formula, system, theory, remark, smallest Pd-Pd separation within the cluster [angstrom], shortest adsorbate–O(surface) distance [angstrom], Q_Bader of the cluster [e], net Hirshfeld spin moment of the cluster [μ_B], "E_adh, frozen free-cluster reference (positive = bound) [eV]"
4-atom Pd cluster on TiN(111) capped by 1 ML O occupying the N sites of the following layer, lowest heaped or upright form, r2SCAN+rVV10, an idealized termination, 2.53, 2.17, 0.75, 2.6, 2.71